{"compound": "P_1 on Ni(100)", "method": "RPBE", "distance to the nearest Ni atom (at its lowest site) [Å]": 2.19, "height above the clean surface's outermost atom (at its lowest site) [Å]": 1.28, "Bader charge (at its lowest site) [e]": -0.24, "magnitude of its Hirshfeld spin moment (at its lowest site) [μB]": 0.00}